oxidative addition of H2S to Ir(acac)(CO) to form IrH(acac)(SH)(CO) in the gas phase, acac: acetylacetonate
functional: ωB97X-D3(BJ)
Hirshfeld charge on Ir in the product: 0.23 e